{"formula": "decomposition SiF4* → SiF3* + F* over Si-terminated PtSi(011), indexed with b < a < c", "xc": "harmonic transition-state theory on optB88-vdW//rev-vdW-DF2", "remark": "the same calculation in rev-vdW-DF2 missed its lab check on barriers", "log10(kf/s⁻¹) at 200 °C": 3.0, "log10(kf/s⁻¹) at 300 °C": 4.5, "log10(kf/s⁻¹) at 400 °C": 5.5, "log10(k_rev/s⁻¹) at 300 °C, per site at unit coverages": -4.3, "log10 of the reactive sticking probability at 300 °C": -8.0}
{"formula": "β-Si3N4 (0001) with surface densities of 6.0 nm⁻² for NH2 and 6.0 nm⁻² for NH", "case": "N atom (in C7H13N2Zr; bonded to 2 C and Zr; accepting an H bond from N) of the adsorbed product of the step N-Zr(C5H5)(NMe2)2* + NH3 → N-Zr(C5H5)(NH2)(NMe2)* + HNMe2 (earlier: ZrCp(NMe2)3 binds at N-H and loses NMe2 as HNMe2), adsorbed at an areal density of 0.67/nm²", "xc": "r2SCAN on r2SCAN+rVV10 geometries", "remark": "the product may have lower forms", "ground-state Bader charge of N [e]": -1.31, "net Bader charge of the core-ionized nitrogen atom, core-hole charge included [e]": -1.21, "adsorbate's uptake of Bader electrons in response to core ionisation (overstates the charge transfer)": 0.15}
{"formula": "wurtzite Al0.75Sc0.25N with Hf on 8.33% of the cation sites and C on 8.33% of the anion sites", "case": "stress-free, one quasi-random Al32Sc12Hf4C4N44 cell", "xc": "HSE06 hybrid DFT", "remark": "this method missed its lab check", "calculated E_gap (counting any defect levels) [eV]": 3.48}
{"formula": "intermediate of the gas-phase oxidative addition Rh(EtCp) + SiH4 → RhH(EtCp)(SiH3)", "case": "multiplicity = 3, bonds present: both old and new", "xc": "PBE0-D3(BJ)//ωB97X-D3(BJ)", "remark": "not checked against measurements", "relative enthalpy ΔH at 298 K (isolated reactants taken as zero) [kJ mol⁻¹]": -125.3}
{"formula": "bare Mo(110)", "case": "surface Mo atom (bonded to H and 10 Mo; level with the adsorbate-free surface's top heavy atom; one of 2 alike) beside the adsorbed product of the step SiH3(NiPr2) → SiH3* + NiPr2*, coverage 0.89 per nm²", "xc": "RPBE ΔSCF on r2SCAN+rVV10 geometries", "remark": "its lab check passed, but had no case like this; the product may have lower forms", "binding energy Eb of the molybdenum 3d5/2 level with respect to the Fermi energy after calibration to one experimental line [eV]": 227.58, "EB(Mo 3d5/2) − EB(substrate Mo 3d5/2) [eV]": -0.32}
{"formula": "the reaction PO* → O* + P* on Co/Si-terminated CoSi(100)", "xc": "harmonic transition-state theory on RPBE//rev-vdW-DF2", "log10(kf/s⁻¹) at 200 °C": 10.5, "log10(kf/s⁻¹) at 300 °C": 10.9, "log10(kf/s⁻¹) at 400 °C": 11.2, "log10(k_rev/s⁻¹) at 300 °C, per site at unit coverages": 9.8}
{"formula": "α-quartz silicon(IV) oxide", "sg": "P3221, No. 154", "case": "Zr-F pair (Zr_{Si}–F_{O}), defect charge +1, C1 point symmetry", "xc": "r2SCAN meta-GGA", "d(F–Si) at the defect [Å]": 1.581, "total spin magnetic moment [μB]": 0}
{"formula": "gas-phase dissociation HfCp(OMe) → HfCp + OCH3", "xc": "r2SCAN-D4//ωB97X-D3(BJ)", "remark": "not checked against measurements", "energy required to break the bond at T = 0 K [eV]": 5.15}
{"formula": "Si DB (back bonds: 2 Ge, 1 Si) near the HfO2/SiO2/Si0.75Ge0.25(001) interface (Si0.75Ge0.25 pseudomorphic to Si)", "case": "0.6 Å into the Si0.75Ge0.25 from interface 4, the lower (001) face of Si0.75Ge0.25 against SiO2, total charge 0, reaction: Si-H + NH3 → Si-NH2 + H2", "xc": "RPBE", "remark": "one path at one site in one model; the bonds that change differ from those named; an end point may not be fully relaxed; not checked against measurements", "energy of the reaction's starting structure, taking the isolated uncharged passivated site plus NH3 in vacuum as zero [eV]": 1.29}
{"formula": "a free-standing (0001) film of 2 cation layers cut from wurtzite (P63mc) AlN", "case": "2×2 cell, with 3 × (F⁻ added on the positive face and H⁺ added on the negative face) per 33 Å² cell", "xc": "one-shot HSE06 on r2SCAN+rVV10 orbitals and geometries", "remark": "not checked against measurements", "surface energy per unit area (mean of both faces, relative to the crystal and free HF at 0 K) [J m⁻²]": -0.08, "energy relative to bulk wurtzite (P63mc) and isolated HF at 0 K [meV per cation]": -43.4}
{"formula": "clean (001) surface of C54-type TiSi2", "case": "HfCl4 adsorbed on a full inhibitor layer of acetylacetone (enol) (bound by Hacac → C5H7O2* + H*; 2.6 per nm²), A = 1.57 nm², P = 10 Pa", "xc": "transition-state theory on r2SCAN+rVV10", "remark": "not checked against measurements; the slab has a lower form; with estimated vibrations", "log10 θ_mol,eq (fractional, non-reactive) at 250 °C": -9.0}
{"formula": "dissociation of adsorbed CH3C(CH)O into CH3CCH* and O* on Si-terminated CoSi2(111)", "xc": "r2SCAN+rVV10//rev-vdW-DF2", "remark": "the same calculation in rev-vdW-DF2 missed its lab check", "energy barrier for the surface reaction from the adsorbed initial state [eV]": 1.22}
{"formula": "anosovite-type tritantalum pentanitride", "case": "B interstitial defect", "xc": "DD-RSH-CAM", "remark": "a lower state may be missing; this method missed its lab check", "most positive stable charge state [e]": 3, "lowest stable defect charge state [e]": 0.00}
{"formula": "monoclinic hafnium dioxide", "case": "Fe interstitial defect, charge -1, spin 1/2, about C1 symmetry, nucleus: Hf with 7 O at 2.08 to 2.28 Å and 1 Fe at 2.74 Å, 2.74 Å from the atom with the most spin", "xc": "PBEsol on HSE06 geometries", "net unpaired spin inside the atomic Voronoi polyhedron [electrons]": -0.043}
{"formula": "amorphous phase of In-Ga-Zn-O with 5:1:3 cation stoichiometry", "case": "O atom (bonded to 3 In; 3.24 Å from the defect) at an O vacancy (charge +2; the missing O was bonded to 3 In and 1 Zn; nearest metals In at 2.3 Å, In at 2.7 Å, Zn at 2.7 Å, In at 2.8 Å and In at 3.4 Å)", "xc": "HSE06 on r2SCAN geometries", "remark": "such values missed their lab check; a learned potential made the glass; includes a lasting rearrangement of the glass", "nuclear quadrupole coupling constant C_Q of ¹⁷O [MHz]": 4.83}
{"formula": "clean Si0.25Ge0.75(001)-(2×1) with ain-plane = a_Si (ε = −3.0%)", "case": "reaction SiH4(g) → SiH3* + H* (dissociative adsorption) at the two atoms of one dimer (bare Si and bare Si), lateral cell area of 2.36 nm²", "xc": "HSE06-D3(BJ)//r2SCAN+rVV10", "remark": "r2SCAN+rVV10 missed its lab check on barriers; one random arrangement of the alloy", "barrier height referenced to the adsorbed state [eV]": 0.33, "transition state energy with respect to the isolated reactants [eV]": -0.13, "Ea,rev [eV]": 2.12, "overall reaction barrier, maximum energy rise from any state to a subsequent state [eV]": 0.33}